Compound	Space group	Case	Method	Remark	Volume [Å³/atom]
AuLiH2S2	Pm	at 9 gigapascals	DFT-PBEsol	-	12.2
Ir4V2Ti2ScY	C222	-	DFT-HSE06	-	18.0
PbPd2Lu2Li2Si	R3m	-	DFT-HSE06	-	17.5
NiMnZr8	C2/m	uniaxial [010] strain of +0.75%	PET-OMat-S (machine-learned potential)	-	20.4
SnCuSb2	I-42d	at 3 gigapascals	DFT-r2SCAN	-	28.1
SbTlF6	R-3	-	DFT-r2SCAN	doubtful: two programs disagree under PBEsol	17.8
Ru6Cu2IrCo6	Cm	-1.6% uniaxial strain along [001]	PET-OMat-S (machine-learned potential)	not the ground state	12.5
Mg3AuRh4	I4_1/amd	at 10 gigapascals	DFT-PBEsol	-	13.9